Simulation summary

rhombohedral ErKO₂ (space group R3̄m) by DFT (r2SCAN) => static εr 13.1
monoclinic BaCuO₆Se₂ (space group C2/c) by r2SCAN and HSE06 => static εr 7.5
trigonal Ga₄In₂O₉ (space group P3̄c1) by DFT (r2SCAN) => static εr 14.6
brucite-type manganous hydroxide by r2SCAN+U+rVV10 and HSE06 => static εr 8.7
delafossite-type CuNdO₂ by DFT (r2SCAN) => static εr 11.6
trigonal ytterbium diiodide (YbI₂) (space group P3̄m1) by r2SCAN and r2SCAN+rVV10 => static εr 6.5
DyMoO4F (space group P21/c) by DFT (r2SCAN) => static εr 9.9
hexagonal Ca₆FeN₅ (space group P6₃/mcm) by r2SCAN and HSE06 => static εr 13.5